Computed values

formula & space group & system & theory & remark & result \\
\hline
NbTi$_{2}$Ge$_{6}$ & #21 & - & PET-OMat-S (machine-learned potential) & - & lowest optical phonon at the zone centre (negative if imaginary) 90.07 cm⁻¹ \\
Fe$_{2}$EuPAs & #107 & - & WC & doubtful & density of states within about 0.2 eV of the Fermi level 0.843 states/eV per atom; spin polarisation near the Fermi level 37.57 % \\
Ti$_{3}$NbSi$_{2}$Ge$_{2}$ & #6 & +1.5% isotropic strain within the (001) plane & r2SCAN+D3(BJ) & doubtful: it includes the strain energy of another functional's geometry & energy relative to the unstrained cell 8.965 meV/atom \\
Mn$_{3}$Li$_{5}$Si$_{2}$O$_{10}$ & #1 & - & PBE+U & - & largest spin moment on one atom 4.560 μB \\
WCdMgGeO$_{6}$ & #146 & - & PET-OMat-S (machine-learned potential) & - & shear modulus (Hill average) 43.08 GPa; Young's modulus (Hill average) 113.5 GPa; elastic constant C11 181.5 GPa; elastic constant C12 91.29 GPa; elastic constant C13 69.96 GPa; elastic constant C33 126.8 GPa \\
Bi$_{2}$O$_{2}$S & #139 & - & CHGNet 0.3.0 (machine-learned potential) & - & lowest optical phonon at the zone centre (negative if imaginary) -80.33 cm⁻¹ \\
ZnMg$_{3}$S$_{4}$ & #65 & - & GGA-PBEsol & - & volume 17 Å³ per atom \\
Al$_{2}$Ti & #225 & - & r²SCAN & doubtful & density of states within about 0.2 eV of the Fermi level 0.632 states/eV per atom \\